{"compound": "ordered Hf0.25Zr0.5Ti0.25O2", "space_group": "C222", "system": "ordered, space group C222, 50% unlike pairs", "method": "r²SCAN", "ΔEf [eV atom⁻¹]": -3.68}
{"compound": "CdZn3Te4", "space_group": "P3m1", "method": "GGA-PBEsol", "remark": "doubtful: it includes the strain energy of another functional's geometry", "ΔEf [eV atom⁻¹]": -0.36}
{"compound": "scandium yttrium indium oxide (ScY2InO6)", "space_group": "R3", "method": "LDA", "ΔEf [eV atom⁻¹]": -3.37}
{"compound": "Ti8Mo4CN3", "space_group": "P-3m1", "method": "GGA-PBEsol", "ΔEf [eV atom⁻¹]": -0.81}